Calculated properties

[LAK on r²SCAN geometries] amorphous In-Ga-Zn oxide (In:Ga:Zn = 2:1:2), Zn atom (bonded to 4 O; 3.27 Å from the defect) at an O vacancy holding one H (charge -1; as H on metal; the missing O was bonded to 1 In, 1 Ga and 1 Zn; nearest metals Ga at 1.8 Å, Zn at 2.0 Å, In at 2.5 Å, Zn at 3.0 Å and Zn at 3.3 Å) (remark: such values missed their lab check; a learned potential made the glass; it may ionize in a larger cell; metals trap two of the electrons, and in HSE06 such forms are almost never as stable as charge +1; includes a lasting rearrangement of the glass): quadrupole coupling C_Q of ⁶⁷Zn = 12.7 MHz
[DFT-r2SCAN] a-InGaZnO₄, Zn atom (bonded to 5 O at 1.92 to 2.34 Å), defect-free, melt-quenched sample 1 (remark: such values missed their lab check; a learned potential made the glass): quadrupole coupling C_Q of ⁶⁷Zn = 18.3 MHz, field-gradient asymmetry η = 0.49